1. methylated a-SiO2 representing SiOCH, with surface densities of 2.8 nm⁻² for Si-CH3 and 1.4 nm⁻² for OH, reaction [C7H5O2]* + Ru(EtCp)2 → EtCp* + [C7H5O2]Ru(EtCp) (Ru(EtCp)2 = bis(ethylcyclopentadienyl)ruthenium) at a full inhibitor layer of benzoic acid (bound by PhCOOH + OH* → C7H5O2* + H2O; 0.7 per nm²), 1.45 nm² slab cell, gas phase at 10 Pa: transition-state theory on r2SCAN+rVV10 (remark: not checked against measurements; a higher saddle may lie on the way; from a constrained structure, not a true saddle; one patch of a glass that a learned potential made; the slab may have a lower form; with estimated vibrations) log10 of the forward prefactor in s⁻¹ at 250 °C, with the adsorbed state as the initial state 13.2, decadic logarithm of the rate coefficient in s⁻¹ for reaction out of the adsorbed state at 250 °C -25.1